HISS gives N_O with added H near the a-HfO2/a-InGaZn4O7 interface (within non-crystalline InGaZn4O7, 6.7 Å from interface no. 1) (remark: one site in one model; a metastable level in HSE06; the passivant doesn't stay bonded at the defect; includes a wider rearrangement of the stack; its depth differs with its charge; the same calculation in HSE06 missed its lab check) a (+3/+2) charge transition level above the VBM of amorphous InGaZn4O7 of 2.07 eV and a (+2/+1) charge transition level above the VBM of amorphous InGaZn4O7 of 2.40 eV. r²SCAN gives oxygen vacancy with 2 incorporated hydrogen atoms near the interface of amorphous Al2O3 on amorphous InGaZn4O7 (within non-crystalline Al2O3, 5.2 Å from interface no. 1) (remark: one site in one model; one charge is only metastable; includes a wider rearrangement of the stack; the same calculation in HSE06 missed its lab check) a (+2/0) charge transition level above the VBM of amorphous InGaZn4O7 of 2.44 eV.